Simulation summary

Task: estimate the SOGGA result for VWMnGe [F-43m, No. 216] (remark: not the ground state; doubtful).
Answer: formation enthalpy 0.00 eV atom⁻¹

Q: What does rVV10 give for C6H5BrN2 [P-1, No. 2] (at 2 GPa)?
A: The calculated Eg (direct) is 1.706 eV.

Task: estimate the r2SCAN+rVV10 result for MgMnCoPt [P-42m, No. 111].
Answer: total magnetic moment per atom 1.30 μ_B/atom

Q: What does GGA-PBEsol give for Ir4SiGe [Pmn2_1, No. 31]?
A: The electronic density of states near the Fermi level (within about 0.4 eV) is 0.514 states/eV per atom.

Task: estimate the HISS result for C4F6 [R-3m] (+1% biaxial strain in the (0001) plane).
Answer: calculated band gap 8.53 eV

Q: What does r²SCAN give for LaZn2GaAl [Imm2] (+1% biaxial strain in the (001) plane)?
A: The electronic density of states near the Fermi level (within about 0.2 eV) is 0.281 states/eV per atom, the energy relative to the unstrained structure is 1.238 meV per atom and the mean in-plane stress σ∥ (positive = tensile) is 1.109 GPa.

Q: What does SevenNet-l3i5 (machine-learned potential) give for Pb4MgSeTe4 [I4/mmm, No. 139]?
A: The lowest optical phonon frequency at Γ (imaginary shown as negative) is -150.6 1/cm.

Q: What does GGA-PBEsol give for Sc2W [I4/mmm, No. 139] (remark: doubtful: the cell is unstable against strain in DFT)?
A: The stiffness matrix element C11 is 65.12 GPa, the stiffness matrix element C12 is 117.5 GPa, the stiffness matrix element C13 is 70.01 GPa, the stiffness matrix element C33 is 74.09 GPa and the stiffness matrix element C44 is 38.52 GPa.

Q: What does PBEsol+DMFT give for Rb3NiH6 [Fm-3m]?
A: The calculated band gap is 0.00 eV.

Task: estimate the TM result for NbSb [P2_13, No. 198].
Answer: formation enthalpy -0.39 eV atom⁻¹

Q: What does DFT-LDA give for C10Br8N2 [P21/c]?
A: The electron effective mass m* is 1.88 m0.

Q: What does r²SCAN give for Mg4Au3In [R-3m]?
A: The electronic density of states near the Fermi level (within about 0.2 eV) is 0.259 states/eV per atom.